Within LDA, AlTe [Fmm2] (remark: doubtful: it includes the strain energy of another functional's geometry) is found to have a ΔE_f of -0.32 eV per atom.
Within rVV10, monoclinic YSc3S6 [Cm] is found to have a ΔE_f of -2.05 eV per atom.
MgCd3S2Te2 [Cm] was studied in PET-MAD-S 1.6+D3(BJ) (machine-learned potential), where its ΔE_f equals -0.86 eV per atom.
Within LDA, monoclinic Ag2CdGeSe2Te2 [C2] is found to have a ΔE_f of -0.15 eV per atom.
Within PBEsol, trigonal In2GaP2As [P3m1] is found to have a ΔE_f of -0.21 eV per atom.
Within HSE06, Nb2TiMo [C2/m] is found to have a ΔE_f of 0.00 eV per atom.
Within PET-OMat-S (machine-learned potential), cubic MgZrRhIn [F-43m] is found to have a ΔE_f of -0.40 eV per atom.
trigonal Ti2N2S [P-3m1] was studied in RPA@r2SCAN, where its ΔE_f equals -1.42 eV per atom.
orthorhombic TaWAu8 [Cmmm] was studied in vdW-DF-cx (remark: doubtful: it includes the strain energy of another functional's geometry), where its ΔE_f equals 0.03 eV per atom.
Within r2SCAN+D3(BJ)-ATM, cubic PdAlSn [F-43m] is found to have a ΔE_f of -0.50 eV per atom.
tetragonal YAgNiGe2 [I-4m2] was studied in PET-OMat-S (machine-learned potential), where its ΔE_f equals -0.47 eV per atom.
Within MACE-MPA-0 (machine-learned potential), tetragonal Ti2PtAu [P4/mmm] is found to have a ΔE_f of -0.60 eV per atom.
Within PET-OMat-S (machine-learned potential), trigonal Ni2Ga2Pb [P-3m1] is found to have a ΔE_f of -0.07 eV per atom.
Within HSE06, monoclinic MnCrAlB2 [C2/m] is found to have a ΔE_f of -0.01 eV per atom.
Within r2SCAN+SOC, Mg3Pt2AuGa3 [P-62m] is found to have a ΔE_f of -0.61 eV per atom.
Ca2Ga3Al [Cm] was studied in r2SCAN+D3(BJ), where its ΔE_f equals -0.54 eV per atom.